Calculated properties

Crystal & Space group & Method & Orientation-averaged linear expansion coefficient α(300 K) [×10⁻⁶ K⁻¹] & Average linear thermal expansion coefficient between 300 and 1000 K [×10⁻⁶ K⁻¹] & α$_{L}$ (full QHA, 300 K) [×10⁻⁶ K⁻¹] & Electronic contribution to the CTE [×10⁻⁶ K⁻¹] & Mean Gruneisen coefficient γ(300 K) & Thermal pressure slope α$_{V}$·K$_{T}$ at 300 K [MPa/K] \\
\hline
MnP-type ZrTe & Pnma, no. 62 & r²SCAN & 10.0 & 10.4 & 10.5 & 0.1 & 1.64 & 2.7 \\